According to linear response in r2SCAN, ScPd2Si [Cmcm] has an electron-phonon interaction constant λ of 0.34.

According to phonons at Γ and the response to a field (r2SCAN), MgHg3As16 [#1] (temperature: 600, bands: hse06, carriers: holes, doping: 19) has a static dielectric constant ε_s (AMSET input) of 19.3 and an effective polar-mode energy E_po of 9 meV.

At the r2SCAN+rVV10 level, InSbS [C2/m] shows a mass density of 5.05 g/cm³, a decomposition energy ΔE_d (compound minus competing phases) of 57 meV per atom and a crystal binding energy relative to isolated atoms of 3.27 eV per atom.

According to DFT-r2SCAN, GaAl2As3 [#44] has a ΔE_f of -0.56 eV per atom.

At the an independent-particle absorption spectrum (r2SCAN+rVV10, shifted to HSE06's gap) level, BaHfTe3 [#62] (gap: HSE06, wavelength: 248, thickness: 500) shows a computed blueshift of the optical absorption onset from the electronic band gap of 0.00 eV, an index of refraction n for 248 nm light of 2.68 and a 248 nm birefringence of 0.345.

At the r2SCAN+D4 level, the Pt3Se4(0001) surface [#166] shows a γ_surf of 0.27 J m-2.

According to DFT-r2SCAN, the BaPbLa2Ga2O8(11-1) surface [#4] has a γ_surf of 0.97 J m-2.

At the DFT-PBEsol level, GaV12O6 [#148] shows an atomic volume of 10.4 A^3/atom.

According to DFT-r2SCAN, the CrB-type ScSi(111) surface [#63] has a WF of 4.09 eV.

At the DFT-r2SCAN level, the PrIr2Si2(103) surface [#129] shows a WF of 4.12 eV.

According to DD-r2SCANH, calcite CaCO3 [R-3c] has a DD-r2SCANH minimum direct gap minus fundamental gap of 0.33 eV.

At the DFT-HSE06 level, La5Bi2Th3SbO8Te [P4mm] shows a computed band gap of 0.37 eV.

At the r2SCAN+rVV10 level, Tl2PtI6 [#14] shows a minimum directional electron effective mass of 0.58 m0, an electron effective mass in the heaviest direction of 0.66 m0, a conduction-band density of states effective mass of 0.91 m0, a splitting between the lowest and next conduction bands at the conduction band minimum of 0.98 eV, a smallest splitting between the lowest and next conduction bands near the conduction band minimum of 0.00 eV and an energy separation between the CBM and the opposite-spin conduction band edge of 0.00 eV.

According to DFT-r2SCAN, Hf7C5Cl4 [#156] has a net magnetic moment μ of 0.00 Bohr magnetons per atom.

According to DFT-r2SCAN, the LaLu(BO3)2(011) surface [#2] has a γ_surf of 0.77 J m-2.

At the isotropic Eliashberg theory in r2SCAN level, LiPrTe [I4/mmm] shows a T_c (isotropic Migdal–Eliashberg) of 0.0 K.